Simulation summary

| formula | symmetry | case | theory | remark | result |
|---|---|---|---|---|---|
| SnSbBS₄ | P2₁ | - | r2SCAN+rVV10 and r2SCAN | - | elastic constant C11 33.9 GPa; elastic constant C12 2.1 GPa; elastic constant C13 9.7 GPa; elastic constant C22 113 GPa; elastic constant C23 0.8 GPa; elastic constant C33 35.0 GPa |
| Ba₇Pd(BO₃)₆ | R3̄ | - | r²SCAN | - | rms atomic displacement of barium per Cartesian direction at 0 K 0.039 Å; rms atomic displacement of palladium per Cartesian direction at 0 K 0.031 Å; rms atomic displacement of boron per Cartesian direction at 0 K 0.055 Å; rms atomic displacement of oxygen per Cartesian direction at 0 K 0.062 Å |
| Ag2ZnGeTe4 | I-4 | at 300 K | r2SCAN+rVV10 | - | frequency at 50% cumulative lattice thermal conductivity 20 cm⁻¹; frequency at 90% cumulative lattice thermal conductivity 73 cm⁻¹ |
| Cu₂ZrTe₂Se | C2/m | p-type carriers | r2SCAN with spin–orbit coupling | The undoped crystal's own electrons and holes change the coefficient by 10 μV/K or more up to 10¹⁸ per cm³ at 300 K, up to 10¹⁹ at 600 K and up to 10²⁰ at 900 K, and the second set's often at heavier doping and lower temperature too. Those values hang on the gap, and on giving electrons and holes the same relaxation time. r2SCAN usually makes a gap too narrow. HSE06 gives these bands a gap of 0.60 eV | 300 K Seebeck coefficient when doped to 1e+18 carriers per cubic centimeter 388 uV/K; 300 K Seebeck coefficient when doped to 1e+19 carriers per cubic centimeter 216 uV/K; 300 K Seebeck coefficient when doped to 1e+20 carriers per cubic centimeter 73 uV/K; 300 K Seebeck coefficient when doped to 1e+21 carriers per cubic centimeter 34 uV/K |
| BeSO₄ | I4̄ | - | r²SCAN | - | mean on-site interatomic force constant (IFC) for Be 254 N/m; mean on-site interatomic force constant (IFC) for S 1326 N/m; mean on-site interatomic force constant (IFC) for O 421 N/m |
| Sc(TeO₃)F | Pnna | - | r²SCAN | - | centroid of the Sc-projected phonon DOS 289 cm⁻¹; centroid of the Te-projected phonon DOS 185 cm⁻¹; centroid of the O-projected phonon DOS 421 cm⁻¹; centroid of the F-projected phonon DOS 261 cm⁻¹ |
| PdSe₂O₅ | C2/c | - | r2SCAN+rVV10 | - | rms atomic displacement of palladium per Cartesian direction at 0 K 0.038 Å; rms atomic displacement of selenium per Cartesian direction at 0 K 0.040 Å; rms atomic displacement of oxygen per Cartesian direction at 0 K 0.061 Å |
| Y4C7 | P21/c | at 300 K | r²SCAN | - | lattice thermal conductivity (κ_l) along [100] 8.2 W m⁻¹ K⁻¹; lattice contribution to the b-axis thermal conductivity 3.0 W m⁻¹ K⁻¹; phonon thermal conductivity parallel to c 4.0 W m⁻¹ K⁻¹ |